crystal & functional & number of nuclear quantum memories per colour centre & Ramsey decay time [µs] & T_2^Hahn [ms] \\
\hline
negatively charged NV center in cubic SiC strained by (+0.8%, +0.8%, 0%) with ¹³C and ²⁹Si abundances of 1.1% and 2.5% & VASP (HSE06) and PyCCE & 0.372 & 2.93 & 2.00 \\